At the LDA level, a neutral Zn vacancy in PtZn3 (space group Pm-3m) (32-atom cell) shows a N(E) within ~0.4 eV of EF of 0.315 states/eV per atom.
According to r2SCAN, the Cu₂InSn(100) surface (space group Pmmn) (6.1 Å thick film) has a surface energy of 0.95 J/m2.
At the LDA level, vanadium substituting for Ta in 1T-S₂Ta (on 1 of 9 sublattice sites) (remark: doubtful: it includes the strain energy of another functional's geometry) shows a substitution energy E_sub of 0.61 eV.
At the r2SCAN level, the (110) surface of ScAg8 (space group I4/mmm) (18.3 Å film) shows an average nearest-neighbor distance ⟨dNN⟩ of 2.897 Å, a film thickness (nucleus to nucleus) of 16.55 Å and a closest atom–atom distance of 2.854 Å.
At the vdW-DF2 level, the Al₄Fe₅Si(110) surface (space group P4/mmm) (6.0 Å thick film) shows an electron work function of 4.95 eV.
At the r2SCAN level, Al substituting for Si (next to 1 Ge, 4 Si and 5 W) in WGeSi (space group P4mm) (1 in 16) shows a unit cell dimension a of 3.268 Å, a c lattice constant of 16.04 Å, a mean dopant–neighbour distance over the 10 closest atoms of 2.653 Å and a per-atom volume change ΔV/V0 of 0.282 %.
According to r2SCAN, a neutral Mg-on-La antisite in CaMg6La (space group P-6m2) (48-atom cell) has an average nearest-neighbor outward relaxation at the defect site of -0.156 Å and a greatest distance moved by any host atom of 0.563 Å.
At the r²SCAN+rVV10 level, the (11-20) surface of Zr2Pd3NiAl2 (space group P3m1) (10.5 Å film) shows a N(E) within ~0.2 eV of EF of 0.608 states/eV per atom.
At the LDA+U level, Sr substituting for Ca in CaCoF5 (space group C2/c) (1 in 4) (remark: not the ground state) shows a net spin magnetic moment per cell of 16 μB and a highest spin moment of any atom of 3.194 μB.
At the LDA level, a neutral Hg-on-Cd antisite in CdHg4As2I4 (space group P21) (44-atom cell, from the pure elements) (remark: doubtful: it includes the strain energy of another functional's geometry) shows a formation energy of 0.73 eV.
At the PBEsol+U level, the BaCrO₄(110) surface (space group I4₁/amd) (11.1 Å thick film) (remark: doubtful: it includes the strain energy of another functional's geometry) shows a surface energy of 0.34 J/m2.
At the PBEsol level, the AuBaScSe₃(010) surface (space group P2₁/m) (10.2 Å thick film) shows a valence band maximum below the vacuum level of 4.91 eV.
According to SCAN, cubic perovskite BaNbO3 (space group Pm-3m) has a N(E) within ~0.4 eV of EF of 0.258 states/eV per atom.
According to r2SCAN, Rh substituting for V in VPd3 (space group Pm-3m) (1 in 8) (remark: doubtful) has a net spin magnetic moment per cell of 13.38 μB.
At the r2SCAN level, a neutral Pt-on-Fe antisite defect (Pt_Fe) (14-fold site) in FeNiPt (space group P4mm) (24-site supercell) shows a N(E) within ~0.4 eV of EF of 0.877 states/eV per atom, a spin polarisation in the vicinity of the Fermi level of -60.75 %, a net spin magnetic moment per cell of 29.91 μB and a highest spin moment of any atom of 3.171 μB.
At the r²SCAN+D3(BJ) level, CaCl₄S₂Sr₃ (space group Pm) shows an atomic volume of 28.6 A^3/atom.
At the r2SCAN level, the (101) surface of Al8Si (space group I4/mmm) (14.4 Å film) shows a surface energy of 1.09 J/m2.
At the PET-MAD-S 1.6 (machine-learned potential) level, a neutral Sc vacancy (site 1 of 7) in Sc14HfTi (space group Amm2) (32-atom cell, from the pure elements) shows a formation energy of 1.80 eV.
At the MACE-MPA-0 (machine-learned potential) level, BiNa₂O₆Ta (space group R3) shows a shear modulus (VRH average) of 53.60 GPa, an E_VRH of 139.0 GPa, an elastic tensor component C11 of 209.7 GPa, an elastic tensor component C12 of 60.11 GPa, an elastic tensor component C13 of 75.25 GPa and an elastic tensor component C33 of 182.5 GPa.
At the HSE06 level, a (110) film of BaSr2Zn (about 8 Å thick (on the ordered crystal's own axes)) shows a N(E) within ~0.2 eV of EF of 0.934 states/eV per atom.
According to PET-OMat-S (machine-learned potential), the BiInTe₂(112̄0) surface (space group R3̄m) (9.0 Å thick film) has a surface energy of 0.20 J/m2.
According to MS0, the Ge₃SeSn₂Te₄(100) surface (space group Imm2) (8.4 Å thick film) has a valence band maximum below the vacuum level of 4.40 eV.
At the rVV10 level, GeSb₄SnTe₈ (space group Pm) shows a lowest optical phonon frequency at Γ (imaginary shown as negative) of 31.39 cm^-1.
According to HSE06, a neutral C vacancy (V_C) (next to 3 Cr and 3 Ta) in Al₂C₂Cr₃Ta (space group P3m1) (32-site supercell) has a N(E) within ~0.4 eV of EF of 0.334 states/eV per atom.
According to PBEsol, Cu₂PbSe₄Zn (space group Fmm2) has an atomic volume of 23.4 A^3/atom.
According to rev-vdW-DF2, Sr7CaSb2As2 (space group Immm) (close pair) (remark: doubtful: it includes the strain energy of another functional's geometry) has an energy change ΔE on forming the pair from isolated defects of -0.017 eV.
At the HSE06 level, a neutral H vacancy (V_H) in BaBr₂H (space group P2/m) (32-site supercell) shows an average nearest-neighbor outward relaxation at the defect site of -0.363 Å and a greatest distance moved by any host atom of 0.363 Å.
According to r2SCAN, the (100) surface of LaAg2Al2 (space group P4/nmm) (8.8 Å film) has an average nearest-neighbor distance ⟨dNN⟩ of 2.728 Å, a film thickness (nucleus to nucleus) of 6.896 Å and a closest atom–atom distance of 2.513 Å.
At the SevenNet-0 (machine-learned potential) level, Ti substituting for Al (Ti_Al) (next to 6 Al and 6 Co) in Al₅Co₂ (space group P6₃/mmc) (on 1 of 20 sublattice sites) shows a substitution energy E_sub of -0.08 eV.
At the r2SCAN level, LaPd₂Y (space group P4/mmm) shows a unit cell dimension a of 3.550 Å and a c lattice constant of 7.284 Å.
According to optPBE-vdW, the CoPt₂(001) surface (space group Cmcm) (7.6 Å thick film) has an electron work function of 5.50 eV.
According to PBEsol, a nanosheet of Hf₂S₄Se₃TeV₂ has a net magnetic moment μ of 0.18 μ_B/atom.